Y6PtIn2 (space group P-62m) by r2SCAN => incompressibility 60 GPa
LiNbO3 (space group No. 15) by r2SCAN => incompressibility 77 GPa; vs lab value: LiNbO3 (trigonal, R3c): bulk modulus = 114.9 GPa (single crystal, 293 K, Hill average of single-crystal constants, adiabatic, resonance)